First-principles data

Task: estimate the r2SCAN+rVV10 result for C7H8N2O2 (#2).
Answer: electron effective mass 6.70 m_0

Task: estimate the r²SCAN result for YScPd4Ga2 (P-6m2).
Answer: colour parameter L* 70, color coordinate a* 16, yellowness (b*) -3 and C* 16

Q: What does r²SCAN give for Hf4GeC2As (P-6m2)?
A: The calculated electronic band gap is 0.0 eV.

Task: estimate the r²SCAN result for NbCoZn2 (#216).
Answer: reflectivity at 450 nm 58 %, reflectivity at 550 nm 61 %, reflectivity at 633 nm 56 % and reflectivity at 650 nm 57 %

Task: estimate the r²SCAN result for Rb2BaPuF8 (#119).
Answer: plutonium site moment 3.60 Bohr magnetons

Q: What does r²SCAN give for MnZn5 (#123)?
A: The volume is 14 A^3/atom.

Task: estimate the r²SCAN result for ScZnSi (#194).
Answer: electronic density of states at the Fermi level N(EF) 0.37 per eV per atom

Q: What does r²SCAN give for Ti2NiRh2CuAl2 (#115)?
A: The bulk modulus K is 185 GPa.